Calculated properties

RPBE//r2SCAN+rVV10 gives the reaction NH2* → NH2(g) (desorption of a radical) at a surface Si atom on 3C-SiC(001)-2×1 with the rest of the surface covered by H (neighbouring Si site occupied by H, cell area 1.52 nm²) (remark: not checked against measurements) an E_desorption of 3.61 eV.
HSE06-D3(BJ)//r2SCAN+rVV10 gives the reaction C2H5* → C2H5(g) (desorption of a radical) at a surface Ga atom on otherwise clean GaSb(110) (a neighbouring Sb bears nothing, 1.58 nm² cell) (remark: not checked against measurements; its electronic state is in doubt) an E_desorption of 1.30 eV.
RPBE//r2SCAN+rVV10 predicts that the reaction CH3* → CH3(g) (desorption of a radical) at a surface Al atom on otherwise clean AlSb(110) (a neighbouring Sb bears nothing, 1.61 nm² cell) (remark: not checked against measurements) has an E_desorption of 1.48 eV.